Computed values

Formula; Symmetry; System; Method; Result
La3Au3Bi4; I-43d; Gd_La, in the growth that favours it most; r²SCAN+rVV10 with HSE06 band edges; formation energy with Fermi level at valence band top (charge 0) 0.05 eV
Ba3HfF10; Cmcm; Nb_Hf, in the growth that favours it most; r²SCAN with HSE06 band edges; "formation energy with Fermi level at valence band top (charge +1) -5.26 eV; formation energy with Fermi level at valence band top (charge 0) -0.06 eV; formation energy with Fermi level at valence band top (charge -1) 7.44 eV"